Simulation summary

Calculations on a neutral O monovacancy (site 2 of 4) in orthorhombic GaNbO4 (Pmc21, No. 26) (24-atom simulation cell) with PBEsol yield an average outward relaxation of the first-neighbor shell around the defect of -0.101 angstrom and a largest host-atom relaxation distance of 0.291 angstrom.

Calculations on a neutral W-on-Mo antisite defect (next to 4 Nb and 4 W) in rhombohedral Mo2Nb2W3 (R3m, No. 160) (28-atom simulation cell) with PBEsol yield an average outward relaxation of the first-neighbor shell around the defect of 0.004 angstrom and a largest host-atom relaxation distance of 0.007 angstrom.

With PBEsol, we obtain for a neutral Si vacancy in Ge3Si3N8 (P-6) (28-atom cell) an average outward relaxation of the first-neighbor shell around the defect of 0.098 angstrom and a largest host-atom relaxation distance of 0.204 angstrom.

Calculations on a neutral Pt monovacancy in orthorhombic HfPtSi (Pnma, No. 62) (24-atom simulation cell) with PBEsol yield an average outward relaxation of the first-neighbor shell around the defect of -0.044 angstrom and a largest host-atom relaxation distance of 0.136 angstrom.

With PBE, we obtain for a neutral Cu-on-Pt antisite defect in L12-ordered CuPt3 (32-atom simulation cell) an average outward relaxation of the first-neighbor shell around the defect of -0.024 angstrom and a largest host-atom relaxation distance of 0.024 angstrom.

Calculations on a neutral Si monovacancy (next to 4 Si) in tetragonal ordered Ge0.25Si0.75 (P-4m2, No. 115) (64-atom simulation cell) with PBEsol yield an average outward relaxation of the first-neighbor shell around the defect of -0.370 angstrom and a largest host-atom relaxation distance of 0.392 angstrom.

Calculations on a neutral Na monovacancy in cubic ordered Na0.5Li0.5Pt2 (F-43m, No. 216) (24-atom simulation cell) with PBE yield an average outward relaxation of the first-neighbor shell around the defect of -0.107 angstrom and a largest host-atom relaxation distance of 0.400 angstrom.

With PBE, we obtain for a neutral Si-on-Hf antisite (site 2 of 2) in Hf2GeSiO8 (I-4) (24-atom cell) an average outward relaxation of the first-neighbor shell around the defect of -0.037 angstrom and a largest host-atom relaxation distance of 0.341 angstrom.

With PBE, we obtain for a neutral O vacancy (6-fold site) in LaYAl2O6 (R32) (40-atom cell) an average outward relaxation of the first-neighbor shell around the defect of 0.002 angstrom and a largest host-atom relaxation distance of 0.263 angstrom.

Calculations on a neutral C vacancy (site 4 of 5) in SnSi4C5 (R3m) (40-atom cell) with PBE yield an average outward relaxation of the first-neighbor shell around the defect of 0.119 angstrom and a largest host-atom relaxation distance of 0.217 angstrom.

With PBE, we obtain for a neutral Cd monovacancy in orthorhombic CdGaInO4 (Imma, No. 74) (28-atom simulation cell) an average outward relaxation of the first-neighbor shell around the defect of 0.093 angstrom and a largest host-atom relaxation distance of 0.158 angstrom.

With PBE, we obtain for a neutral Al vacancy in In2YAlN4 (P3m1) (under +1.5% of biaxial strain in the (0001) plane (on the ordered crystal's own axes), 32-atom cell) an average outward relaxation of the first-neighbor shell around the defect of 0.188 angstrom and a largest host-atom relaxation distance of 0.427 angstrom.

Calculations on a neutral In monovacancy in trigonal InN3Sc2 (P-3m1, No. 164) (48-atom simulation cell) with r²SCAN yield an average outward relaxation of the first-neighbor shell around the defect of 0.102 angstrom and a largest host-atom relaxation distance of 0.112 angstrom.

Calculations on a neutral Sb-on-Li antisite (next to 3 In, 6 Li, 4 Na and 1 Sb) in Na2Li4InSb (R-3m) (32-atom cell) with PBEsol yield an average outward relaxation of the first-neighbor shell around the defect of 0.044 angstrom and a largest host-atom relaxation distance of 0.448 angstrom.

Calculations on a neutral O vacancy in rutile SnO2 (P42/mnm) (24-atom cell) with PBEsol yield an average outward relaxation of the first-neighbor shell around the defect of -0.061 angstrom and a largest host-atom relaxation distance of 0.077 angstrom.

Calculations on a neutral Mg monovacancy in rhombohedral ordered Mg0.5Zn0.5SiO3 (R3, No. 146) (40-atom simulation cell) with PBEsol yield an average outward relaxation of the first-neighbor shell around the defect of 0.064 angstrom and a largest host-atom relaxation distance of 0.241 angstrom.

With rVV10, we obtain for a neutral Se monovacancy (site 3 of 4) in trigonal Se4SnTi (P3m1, No. 156) (24-atom simulation cell) an average outward relaxation of the first-neighbor shell around the defect of 0.023 angstrom and a largest host-atom relaxation distance of 0.171 angstrom.

With r²SCAN, we obtain for a neutral P-on-Ga antisite defect (site 1 of 4) in monoclinic ordered GaAs0.25P0.25Sb0.5 (Pm, No. 6) (32-atom simulation cell) an average outward relaxation of the first-neighbor shell around the defect of 0.039 angstrom and a largest host-atom relaxation distance of 0.189 angstrom.

Calculations on a neutral Sn monovacancy in Heusler Fe2SnTi (32-atom simulation cell) with r²SCAN yield an average outward relaxation of the first-neighbor shell around the defect of -0.432 angstrom and a largest host-atom relaxation distance of 0.432 angstrom.

With PBEsol, we obtain for a neutral S monovacancy (next to 3 Sn) in rhombohedral S8Sn3Ti (R-3m, No. 166) (24-atom simulation cell) an average outward relaxation of the first-neighbor shell around the defect of 0.054 angstrom and a largest host-atom relaxation distance of 0.530 angstrom.

With PBE+D3(BJ), we obtain for a neutral S-on-Mo antisite (next to 6 Se) in MoSSe (P-6m2) (24-atom cell) an average outward relaxation of the first-neighbor shell around the defect of 0.039 angstrom and a largest host-atom relaxation distance of 0.095 angstrom.

With r²SCAN, we obtain for a neutral P-on-C antisite defect in CNb2P MAX phase (32-atom simulation cell) an average outward relaxation of the first-neighbor shell around the defect of 0.165 angstrom and a largest host-atom relaxation distance of 0.168 angstrom.

Calculations on a neutral Na monovacancy (site 4 of 4) in triclinic Na4O3Sn (P1, No. 1) (32-atom simulation cell) with PBEsol yield an average outward relaxation of the first-neighbor shell around the defect of 0.260 angstrom and a largest host-atom relaxation distance of 0.312 angstrom.

Calculations on a neutral Al-on-Ga antisite defect in orthorhombic AlGaMgO4 (Imma, No. 74) (28-atom simulation cell) with PBEsol yield an average outward relaxation of the first-neighbor shell around the defect of -0.060 angstrom and a largest host-atom relaxation distance of 0.069 angstrom.